Relaxed structures from a DFT study of F on O's site next to P on Si's site in HfSiO4 (I41/amd)

They can include metastable forms and reference structures, such as a clean host or a free molecule. Learned potentials proposed many of the starting structures, and made any amorphous part.

A periodic cell (FHf30O119PSi29, charge -4), relaxed in DD-r2SCAN (26.9% exact exchange):
180
Lattice="9.8282 3.2761 8.9057 3.2761 -9.8282 -8.9057 -3.2761 9.8282 -8.9057" pbc="T T T"
O -0.018 1.192 -15.919
O 1.208 -3.308 -14.425
O 1.205 0.007 -13.778
Si -0.04 3.272 -13.371
Hf 3.289 0.006 -13.345
O 3.254 -2.067 -12.938
O 3.257 2.045 -12.938
O -0.02 2.066 -12.308
O -0.019 4.477 -12.302
Si 3.28 -3.274 -11.87
Si 3.215 3.272 -11.891
O -2.05 6.546 -11.452
O 2.07 0.008 -11.45
O 4.475 -0.024 -11.442
O 4.448 3.383 -10.853
O 4.492 -3.286 -10.817
O 2.103 -3.236 -10.769
O 2.052 3.203 -10.77
Hf 6.582 3.21 -10.522
Si 3.272 -6.544 -10.392
Si 3.277 0.003 -10.378
Hf 0.001 3.282 -10.391
O 0.022 1.214 -10.003
O 0.024 5.353 -9.982
O 6.575 -1.225 -9.936
O 6.565 1.195 -9.849
O 3.233 -7.769 -9.342
O 3.283 -5.347 -9.308
O 3.271 -1.201 -9.309
O 3.309 1.214 -9.318
O 3.243 5.371 -9.299
Hf 3.277 -3.267 -8.902
Si 0.039 0.001 -8.941
Si 6.556 -0.044 -8.853
Hf 3.296 3.293 -8.92
Si -0.002 6.551 -8.907
O 1.207 -3.272 -8.475
O 5.328 -3.216 -8.533
O 1.234 3.276 -8.478
O 5.321 3.251 -8.483
O 7.773 3.265 -8.463
O 5.306 -6.632 -7.89
O 1.232 0.008 -7.873
O 5.344 -0.056 -7.793
O 7.765 -0.046 -7.787
O -1.203 6.525 -7.833
O 1.2 6.569 -7.833
Hf 3.24 -6.569 -7.442
Si 6.51 -3.306 -7.438
Hf 3.26 0.004 -7.392
Si 0.014 3.288 -7.427
Si 6.54 3.254 -7.44
Hf 3.263 6.575 -7.404
O 3.264 -4.492 -7.003
O 3.28 -2.079 -7.001
O 9.845 2.047 -6.991
O 3.277 2.077 -7
O 3.27 4.499 -6.992
O 6.276 -4.548 -6.467
O 6.564 -2.112 -6.356
O 0.005 2.081 -6.368
O 6.544 2.053 -6.351
O 0.038 4.499 -6.366
O 6.526 4.467 -6.361
O -0.012 8.609 -6.354
Hf 6.463 -6.561 -5.974
Si 3.286 -3.285 -5.928
Hf 6.56 -0.034 -5.904
Si 3.265 3.284 -5.935
Si 9.826 3.264 -5.942
Hf -0.006 6.541 -5.93
Hf 6.523 6.543 -5.946
O 4.397 -6.616 -5.576
O 2.075 0.001 -5.529
O 4.486 0.01 -5.506
O 8.629 0.045 -5.483
O 2.061 6.569 -5.512
O 4.468 6.555 -5.507
O 8.57 6.556 -5.52
P 8.618 -4.783 -4.856
O 2.06 -3.289 -4.876
O 2.065 3.28 -4.863
O 4.478 3.279 -4.872
O 8.614 3.285 -4.882
O 2.051 9.831 -4.861
O 4.472 -3.26 -4.849
O 8.724 -2.538 -4.713
Hf 6.66 -3.305 -4.462
Si 3.263 0.003 -4.457
Hf 6.545 3.269 -4.459
Si 9.845 -0.02 -4.424
Hf -0.04 3.265 -4.449
Si 3.264 6.573 -4.433
O 6.184 -5.395 -4.037
O 6.5 -1.176 -4.04
O 0.006 1.211 -4.004
O 6.551 1.223 -4.018
O 6.537 5.342 -4.041
O 0.022 5.356 -4.038
O 6.539 7.759 -4.039
O 3.269 -1.199 -3.378
O 3.284 1.211 -3.388
O 9.832 1.238 -3.409
O 3.271 5.34 -3.393
O 3.268 7.764 -3.37
O 10.01 -1.119 -3.259
F 10.535 -5.292 -3.082
Hf 3.303 -3.272 -2.988
Hf 9.816 -3.283 -3.036
Si 6.549 0.004 -2.959
Hf 3.272 3.278 -2.968
Hf 9.827 3.274 -2.979
Si 6.544 6.552 -2.972
Hf 3.281 9.98 -2.933
O 11.915 -3.183 -2.553
O 5.346 3.266 -2.565
O 7.76 3.27 -2.561
O 5.319 -3.248 -2.509
O 7.739 -3.203 -2.496
O 1.222 3.269 -2.53
O 5.367 9.837 -2.537
O 1.237 0.011 -1.913
O 5.345 0.003 -1.888
O 7.768 -0.006 -1.905
O 5.336 6.551 -1.914
O 7.765 6.552 -1.926
Si 6.53 -3.243 -1.46
Hf 3.276 0.002 -1.486
Hf 9.845 -0.008 -1.473
Si 6.55 3.267 -1.479
Hf 3.284 6.573 -1.494
Si 6.573 9.82 -1.474
O 3.26 -2.061 -1.054
O 3.3 2.063 -1.08
O 9.873 2.072 -1.103
O 3.263 4.478 -1.068
O 9.715 -4.499 -1.05
O 9.811 -2.045 -1.009
O 6.541 4.496 -0.47
O 6.527 -2.046 -0.374
O 6.552 2.047 -0.441
O 6.559 8.606 -0.421
O 6.596 11 -0.377
Si 9.783 -3.297 -0.011
Hf 6.547 0.035 0.025
Si 3.286 3.265 -0.001
Hf 6.57 6.53 0.017
Hf 6.54 13.072 0.002
O 2.066 0.002 0.419
O 4.475 -0.014 0.423
O 8.612 0.022 0.433
O 4.467 6.493 0.426
O 8.675 6.617 0.365
O 8.631 3.253 0.958
O 8.595 -3.267 1.093
O 11.002 -3.307 1.063
O 4.468 3.262 1.076
Si 3.268 -0.011 1.487
Si 9.823 -0.001 1.492
Hf 6.55 9.769 1.509
Hf 6.632 3.33 1.628
O 6.802 5.413 1.742
O 6.557 -1.19 1.937
O 6.495 1.213 1.905
O 6.506 7.731 1.878
O 9.816 -1.218 2.548
O 3.265 1.192 2.555
O 9.839 1.196 2.556
Si 6.545 0.036 2.997
Hf 9.685 3.282 2.958
Si 6.477 6.504 3.017
O 7.795 3.279 3.229
O 5.189 3.545 3.393
O 7.764 0.025 4.044
O 7.814 6.65 3.997
Hf 9.819 0.014 4.46
O 9.852 2.058 4.871
O 6.489 2.045 5.693
Si 9.83 3.257 5.941
O 8.708 3.113 7.088

A periodic cell (FHf30O119PSi29, charge +2), relaxed in r2SCAN:
180
Lattice="9.8719 3.2906 8.956 3.2906 -9.8719 -8.956 -3.2906 9.8719 -8.956" pbc="T T T"
O 0.001 1.22 -16.007
Si 0.003 0.005 -14.928
O 1.218 -3.287 -14.512
O 1.219 0.014 -13.852
Hf 3.29 -0.014 -13.432
Si -0.062 3.295 -13.423
O 3.297 -2.077 -13.012
O 3.297 2.087 -13.035
O -0.016 2.081 -12.355
O -0.019 4.51 -12.358
Si 3.292 -3.293 -11.936
Hf 0.011 0.008 -11.946
Si 3.302 3.288 -11.935
O 2.089 0.009 -11.527
O 4.521 0.01 -11.531
O -2.08 6.589 -11.529
O 2.075 -3.288 -10.862
O 4.507 -3.3 -10.859
O 2.091 3.289 -10.861
O 4.548 3.289 -10.892
Si 3.283 -6.583 -10.452
Si 3.305 0.005 -10.451
Hf -0.004 3.296 -10.446
Hf 6.583 3.289 -10.34
O 6.588 1.206 -10.063
O 6.59 -1.227 -10.039
O 0.009 1.222 -10.025
O 0 5.366 -10.031
O 3.27 -7.799 -9.376
O 3.276 -5.37 -9.373
O 3.306 -1.21 -9.376
O 3.311 1.221 -9.377
O 3.295 5.358 -9.374
Hf 3.29 -3.288 -8.955
Si 0.029 0.011 -8.95
Si 6.596 -0.004 -8.969
Si 0 6.582 -8.955
Hf 3.273 3.29 -8.943
Hf -3.272 9.871 -8.944
O 1.209 -3.28 -8.537
O 5.37 -3.304 -8.533
O 1.206 3.288 -8.537
O 5.372 3.289 -8.53
O 7.79 3.293 -8.526
O 5.355 -6.588 -7.869
O 1.238 0.006 -7.868
O 5.385 0.003 -7.891
O 7.807 0.001 -7.89
O -1.215 6.58 -7.879
O 1.214 6.584 -7.878
Hf 3.24 -6.578 -7.489
Si 6.584 -3.304 -7.457
Hf 3.326 -0.001 -7.473
Si -0.009 3.285 -7.46
Hf 3.28 6.579 -7.461
Si 6.58 3.291 -7.438
O 3.282 -4.509 -7.048
O 3.296 -2.074 -7.048
O 3.29 2.074 -7.048
O 9.879 2.08 -7.049
O 3.283 4.501 -7.047
O 6.583 -4.525 -6.379
O 6.587 -2.088 -6.383
O -0.008 2.065 -6.383
O 6.585 2.071 -6.38
O -0.004 4.499 -6.384
O 6.573 4.51 -6.38
O 0.008 8.665 -6.379
Hf 6.406 -6.584 -5.955
Si 3.289 -3.291 -5.973
Hf 0.095 0.003 -5.955
Hf 6.595 -0.005 -5.972
Si 3.288 3.287 -5.967
Hf -0.001 6.58 -5.972
Hf 6.555 6.587 -5.974
O 4.444 -6.58 -5.557
O 4.522 0.001 -5.556
O 8.665 0 -5.559
O 2.07 6.574 -5.552
O 4.492 6.575 -5.556
O 8.621 6.584 -5.562
O 2.101 0.003 -5.545
O 2.075 -3.282 -4.897
O 4.505 -3.301 -4.897
O 8.662 -3.308 -4.889
O 2.073 3.279 -4.889
O 4.502 3.287 -4.893
O 8.661 3.295 -4.9
O 2.084 9.886 -4.89
Hf 6.573 -3.282 -4.476
Si 3.321 0.001 -4.467
Si 9.876 0.023 -4.483
Hf 0.005 3.3 -4.478
Hf 6.582 3.291 -4.486
Si 3.282 6.553 -4.477
O 6.586 -5.382 -4.079
O 6.592 -1.217 -4.061
O -0.012 1.209 -4.064
O 6.59 1.213 -4.061
O -0.004 5.365 -4.058
O 6.571 5.368 -4.06
O 6.566 7.799 -4.061
O 9.915 -5.389 -3.48
O 3.303 -1.215 -3.398
O 9.874 -1.194 -3.404
O 3.3 1.212 -3.388
O 9.877 1.227 -3.399
O 3.286 5.351 -3.388
O 3.288 7.772 -3.401
Hf 3.29 -3.287 -2.983
Hf 9.872 -3.206 -2.998
Si -0.001 0.002 -2.973
Si 6.589 0 -2.987
Hf 3.29 3.28 -2.974
Si 6.573 6.582 -2.986
Hf 3.298 9.784 -2.996
O 5.372 -3.301 -2.574
O 7.803 -3.306 -2.574
O 11.939 -3.292 -2.576
O 1.215 3.284 -2.56
O 5.367 3.286 -2.584
O 7.809 3.294 -2.587
O 5.362 9.877 -2.572
O 1.209 0.005 -1.898
O 5.376 -0.004 -1.905
O 7.802 -0.002 -1.906
O 5.363 6.583 -1.902
O 7.79 6.587 -1.908
Si 6.585 -3.302 -1.496
Hf 3.299 -0.002 -1.484
Hf 9.876 0.026 -1.481
Si 6.59 3.29 -1.537
Hf 3.287 6.553 -1.474
Si 6.58 9.881 -1.495
O 9.862 -4.499 -1.11
O 3.293 -2.074 -1.074
O 9.859 -2.065 -1.086
O 9.879 2.089 -1.067
O 3.325 2.071 -1.041
O 3.325 4.49 -1.04
O 6.583 -2.083 -0.422
O 6.595 2.083 -0.441
O 6.591 4.497 -0.441
O 6.582 8.663 -0.42
O 6.578 11.093 -0.418
Si 9.85 -3.288 -0.017
Hf 6.582 -0.026 -0.014
Si 3.317 3.28 0.042
Hf 6.577 6.605 -0.014
O 2.085 0.005 0.424
O 4.517 0.006 0.425
O 8.648 0.026 0.424
O 4.511 6.564 0.427
O 8.645 6.565 0.422
O 8.642 -3.293 1.064
O 11.062 -3.297 1.06
O 8.685 3.296 1.099
O 4.512 3.286 1.174
Hf 6.632 3.29 1.337
Si 3.3 0.006 1.499
Si 9.868 0.012 1.497
Hf 6.588 9.871 1.493
O 6.583 -1.188 1.897
O 6.561 1.28 1.945
O 6.558 5.299 1.945
O 6.58 7.766 1.897
O 9.864 -1.206 2.568
O 3.298 1.229 2.575
O 9.867 1.23 2.574
Si 6.582 0.02 2.979
Si 6.579 6.559 2.979
O 7.733 3.289 3.455
F 5.411 3.289 3.647
O 7.794 0.004 4.061
O 7.791 6.576 4.06
Hf 9.879 -0.005 4.479
P 6.733 3.289 4.575
O 9.861 2.087 4.893
O 6.624 2.096 5.477
O 8.629 3.291 7.035

A periodic cell (FHf30O119PSi29), relaxed in r2SCAN:
180
Lattice="9.8719 3.2906 8.956 3.2906 -9.8719 -8.956 -3.2906 9.8719 -8.956" pbc="T T T"
O 0.001 1.211 -16.007
Si 0.003 -0.003 -14.931
O 1.211 -3.297 -14.51
O 1.215 0.004 -13.852
Hf 3.298 -0.027 -13.426
Si 0.007 3.29 -13.434
O 3.268 -2.093 -13.008
O 3.313 2.063 -13.014
O 0.007 2.078 -12.357
O 0.008 4.505 -12.359
Hf 0.006 0.006 -11.951
Si 3.285 -3.305 -11.932
Si 3.309 3.285 -11.944
O 2.078 -0.003 -11.52
O 4.51 -0.008 -11.502
O -2.075 6.571 -11.518
O 2.073 -3.299 -10.854
O 4.502 -3.298 -10.857
O 2.089 3.29 -10.869
O 4.52 3.305 -10.868
Si 3.289 -6.584 -10.444
Si 3.287 0.003 -10.438
Hf 0.01 3.292 -10.449
Hf 6.578 3.315 -10.448
O 6.582 -1.221 -10.015
O 0.008 1.219 -10.034
O 6.583 1.216 -10.044
O 0.009 5.362 -10.027
O 3.288 -7.798 -9.369
O 3.296 -5.37 -9.367
O 3.287 -1.212 -9.363
O 3.286 1.221 -9.368
O 3.291 5.371 -9.364
Si 0.006 0.007 -8.959
Si 6.583 0.012 -8.954
Si 0.002 6.577 -8.95
Hf 3.29 -3.291 -8.948
Hf 3.289 3.312 -8.948
O 1.222 -3.277 -8.53
O 5.371 -3.302 -8.532
O 1.211 3.288 -8.537
O 5.366 3.288 -8.542
O 7.793 3.288 -8.543
O 5.369 -6.599 -7.873
O 1.211 -0.007 -7.873
O 5.367 0.007 -7.879
O 7.797 0.002 -7.878
O -1.217 6.564 -7.878
O 1.212 6.591 -7.869
Hf 3.288 -6.585 -7.462
Si 6.587 -3.301 -7.457
Hf 3.291 0.007 -7.463
Si -0.004 3.285 -7.461
Si 6.58 3.291 -7.467
Hf 3.288 6.664 -7.43
O 3.297 -4.508 -7.042
O 3.299 -2.075 -7.042
O 3.281 2.088 -7.049
O 9.874 2.07 -7.047
O 3.284 4.532 -7.043
O 6.598 -4.519 -6.384
O 6.587 -2.084 -6.385
O -0.016 2.065 -6.388
O 6.58 2.076 -6.393
O -0.005 4.496 -6.381
O 6.579 4.508 -6.394
O -0.034 8.643 -6.392
Hf 6.581 -6.596 -5.964
Si 3.295 -3.291 -5.967
Hf 6.578 -0.003 -5.97
Si 3.282 3.309 -5.979
Hf -0.002 6.576 -5.966
Hf 6.583 6.586 -5.962
O 4.516 -6.593 -5.552
O 2.066 -0.013 -5.554
O 4.498 0.001 -5.557
O 8.654 0.001 -5.552
O 8.667 6.576 -5.554
O 2.071 6.592 -5.537
O 4.506 6.593 -5.535
O 2.081 -3.288 -4.893
O 4.512 -3.297 -4.893
O 8.659 -3.311 -4.875
O 2.068 3.287 -4.898
O 4.498 3.29 -4.906
O 8.657 3.29 -4.906
O 2.046 9.716 -4.862
O 4.535 9.717 -4.861
Hf 6.585 -3.295 -4.47
Si 3.285 -0.007 -4.48
Si 9.87 0.009 -4.477
Hf -0.007 3.281 -4.475
Hf 6.578 3.292 -4.5
Si 3.288 6.572 -4.468
O 6.591 -5.378 -4.07
O 6.58 -1.215 -4.068
O -0.012 1.201 -4.074
O 6.577 1.216 -4.067
O -0.004 5.354 -4.053
O 6.582 5.365 -4.064
O 6.606 7.785 -4.055
O 3.286 -1.221 -3.405
O 9.873 -1.203 -3.399
O 3.28 1.208 -3.408
O 9.874 1.223 -3.404
O 3.284 5.348 -3.403
O 3.288 7.752 -3.351
F 9.871 -5.286 -3.297
Hf 3.291 -3.294 -2.983
Hf 9.869 -3.25 -2.96
Si 6.577 0 -2.99
Hf 3.283 3.279 -2.998
Si 6.588 6.572 -2.98
Hf 3.291 9.785 -2.955
O 5.368 -3.29 -2.564
O 7.794 -3.28 -2.555
O 11.943 -3.293 -2.558
O 1.208 3.277 -2.569
O 5.359 3.31 -2.601
O 7.801 3.316 -2.601
O 5.364 9.86 -2.546
O 1.2 -0.006 -1.915
O 5.357 -0.007 -1.924
O 7.798 -0.004 -1.923
O 5.371 6.58 -1.906
O 7.803 6.58 -1.905
Si 6.578 -3.291 -1.479
Hf 3.285 -0.009 -1.494
Hf 9.867 0.013 -1.485
Si 6.58 3.309 -1.544
Hf 3.29 6.556 -1.479
Si 6.586 9.87 -1.483
O 3.28 -2.084 -1.076
O 9.877 -2.068 -1.069
O 3.293 2.068 -1.08
O 9.866 2.084 -1.078
O 3.282 4.492 -1.077
O 9.861 -4.495 -1.045
O 6.581 2.095 -0.487
O 6.58 4.518 -0.453
O 6.575 -2.077 -0.399
O 6.585 8.656 -0.404
O 6.584 11.085 -0.412
Si 9.866 -3.276 0.019
Hf 6.577 -0.007 -0.004
Si 3.283 3.279 -0.002
Hf 6.585 6.596 0.004
Hf 6.58 13.16 -0.001
O 2.066 0.005 0.418
O 4.485 -0.023 0.395
O 8.673 -0.014 0.398
O 4.509 6.569 0.419
O 8.655 6.577 0.419
O 8.654 -3.261 1.095
O 11.088 -3.285 1.084
O 4.503 3.302 1.069
O 8.658 3.311 1.069
Hf 6.58 3.316 1.376
Si 3.288 -0.015 1.489
Si 9.87 -0.007 1.493
Hf 6.583 9.864 1.503
O 6.579 1.215 1.721
O 6.579 -1.128 1.945
O 6.581 5.347 1.905
O 6.576 7.776 1.927
O 9.902 -1.22 2.568
O 3.323 1.2 2.568
O 9.837 1.208 2.571
Si 6.581 0.183 3.043
Hf 9.872 3.279 2.991
Si 6.579 6.549 2.999
O 5.405 3.185 3.42
O 7.757 3.185 3.42
P 6.581 2.301 4.019
O 7.79 6.56 4.079
Hf 9.868 -0.023 4.485
O 9.849 2.062 4.898
O 6.581 2.126 5.578
Si 9.852 3.284 5.967
O 8.64 3.303 7.042

A periodic cell (FHf30O119PSi29, charge -4), relaxed in r2SCAN:
180
Lattice="9.8719 3.2906 8.956 3.2906 -9.8719 -8.956 -3.2906 9.8719 -8.956" pbc="T T T"
O -0.019 1.199 -16.012
O 1.216 -3.323 -14.508
O 1.213 0.008 -13.855
Hf 3.303 0.006 -13.42
Si -0.041 3.287 -13.446
O 3.269 -2.074 -13.012
O 3.272 2.052 -13.013
O -0.019 2.074 -12.376
O -0.02 4.499 -12.37
Si 3.23 3.287 -11.959
Si 3.295 -3.288 -11.937
O 2.077 0.009 -11.516
O 4.498 -0.024 -11.509
O -2.058 6.576 -11.518
O 4.515 -3.301 -10.876
O 4.472 3.398 -10.915
O 2.111 -3.25 -10.827
O 2.06 3.218 -10.829
Hf 6.61 3.224 -10.58
Si 3.287 -6.574 -10.451
Hf 0.001 3.296 -10.45
Si 3.292 0.004 -10.436
O 0.022 1.222 -10.06
O 6.604 -1.233 -9.994
O 0.024 5.375 -10.04
O 6.594 1.202 -9.908
O 3.247 -7.806 -9.393
O 3.297 -5.369 -9.359
O 3.287 -1.208 -9.36
O 3.324 1.222 -9.369
O 3.258 5.392 -9.351
Hf 3.292 -3.282 -8.952
Si 0.04 0.001 -8.992
Hf 3.311 3.308 -8.97
Si -0.002 6.581 -8.957
Si 6.585 -0.045 -8.903
O 5.351 -3.231 -8.581
O 1.214 -3.286 -8.524
O 1.242 3.29 -8.527
O 5.343 3.267 -8.534
O 7.809 3.279 -8.514
O 5.328 -6.661 -7.934
O 1.241 0.008 -7.916
O -1.21 6.554 -7.875
O 1.208 6.597 -7.875
O 5.365 -0.055 -7.835
O 7.802 -0.045 -7.83
Hf 3.255 -6.599 -7.484
Si 6.54 -3.32 -7.479
Si 0.014 3.302 -7.469
Si 6.569 3.269 -7.482
Hf 3.274 0.004 -7.433
Hf 3.278 6.604 -7.446
O 3.277 -4.515 -7.044
O 3.294 -2.087 -7.043
O 3.292 2.084 -7.042
O 9.889 2.054 -7.032
O 3.284 4.52 -7.034
O 6.304 -4.57 -6.499
O 6.593 -2.119 -6.388
O 0.003 2.088 -6.402
O 6.572 2.06 -6.385
O 0.038 4.521 -6.4
O 6.556 4.489 -6.395
O -0.012 8.645 -6.388
Hf 6.493 -6.591 -6.009
Si 3.299 -3.3 -5.961
Si 3.279 3.298 -5.969
Si 9.87 3.279 -5.976
Hf -0.005 6.57 -5.964
Hf 6.552 6.572 -5.98
Hf 6.589 -0.033 -5.938
O 4.418 -6.645 -5.609
O 2.082 0.001 -5.562
O 8.605 6.585 -5.553
O 4.509 0.009 -5.539
O 8.666 0.045 -5.516
O 2.068 6.597 -5.546
O 4.49 6.584 -5.54
P 8.654 -4.801 -4.88
O 2.066 -3.303 -4.902
O 4.492 -3.274 -4.874
O 2.072 3.294 -4.889
O 4.5 3.293 -4.898
O 8.65 3.3 -4.908
O 2.058 9.876 -4.886
O 8.762 -2.543 -4.736
Hf 6.688 -3.318 -4.486
Si 3.277 0.003 -4.482
Hf -0.04 3.279 -4.474
Hf 6.574 3.284 -4.485
Si 3.278 6.602 -4.458
Si 9.89 -0.019 -4.449
O 6.207 -5.417 -4.061
O 6.528 -1.181 -4.066
O 0.023 5.378 -4.062
O 6.566 5.364 -4.066
O 6.567 7.796 -4.063
O 0.003 1.218 -4.029
O 6.58 1.232 -4.042
O 3.284 -1.207 -3.395
O 3.3 1.218 -3.405
O 9.876 1.247 -3.426
O 3.286 5.36 -3.411
O 3.283 7.8 -3.386
O 10.057 -1.125 -3.275
F 10.573 -5.323 -3.107
Hf 9.859 -3.298 -3.051
Hf 3.317 -3.286 -3.005
Si 6.579 0.004 -2.976
Hf 3.287 3.292 -2.985
Hf 9.87 3.289 -2.996
Si 6.573 6.581 -2.988
Hf 3.295 10.027 -2.949
O 11.966 -3.199 -2.57
O 5.368 3.281 -2.581
O 7.797 3.284 -2.577
O 5.388 9.882 -2.553
O 5.34 -3.263 -2.526
O 7.775 -3.216 -2.513
O 1.23 3.282 -2.546
O 1.245 0.011 -1.923
O 5.367 0.003 -1.896
O 7.805 -0.006 -1.914
O 5.358 6.579 -1.922
O 7.802 6.582 -1.935
Si 6.559 -3.258 -1.468
Hf 3.29 0.002 -1.495
Hf 9.89 -0.008 -1.481
Si 6.58 3.281 -1.488
Hf 3.298 6.603 -1.503
Si 6.601 9.864 -1.482
O 9.76 -4.52 -1.06
O 3.274 -2.068 -1.062
O 3.315 2.07 -1.088
O 9.917 2.079 -1.111
O 3.279 4.5 -1.076
O 9.854 -2.051 -1.016
O 6.572 4.517 -0.47
O 6.557 -2.053 -0.375
O 6.582 2.054 -0.441
O 6.588 8.642 -0.421
O 6.626 11.051 -0.378
Si 9.827 -3.312 -0.012
Hf 6.576 0.035 0.025
Si 3.302 3.28 -0.001
Hf 6.599 6.558 0.017
Hf 6.568 13.13 0.002
O 2.073 0.002 0.419
O 4.497 -0.014 0.424
O 8.648 0.023 0.434
O 4.49 6.523 0.428
O 8.711 6.646 0.366
O 8.668 3.266 0.967
O 8.632 -3.283 1.1
O 11.053 -3.322 1.07
O 4.492 3.277 1.084
Si 3.283 -0.011 1.495
Si 9.866 -0.001 1.501
Hf 6.58 9.812 1.517
Hf 6.662 3.343 1.634
O 6.832 5.432 1.751
O 6.586 -1.198 1.947
O 6.524 1.22 1.915
O 6.538 7.767 1.888
O 9.859 -1.225 2.564
O 3.28 1.199 2.571
O 9.881 1.204 2.573
Si 6.573 0.036 3.014
Hf 9.725 3.296 2.975
Si 6.506 6.531 3.035
O 7.825 3.293 3.249
O 5.212 3.556 3.411
O 7.851 6.679 4.022
O 7.8 0.027 4.069
Hf 9.862 0.014 4.485
O 9.892 2.066 4.896
O 6.519 2.057 5.722
Si 9.874 3.272 5.974
O 8.744 3.127 7.129
